Simulation summary

PET-MAD-S 1.6 (machine-learned potential) gives a 2D form of CdCl$_2$ a formation energy from the elements of -1.37 eV/atom.
r2SCAN meta-GGA gives Cs2NaAgF6 (space group Fm-3m) a formation energy from the elements of -2.33 eV/atom.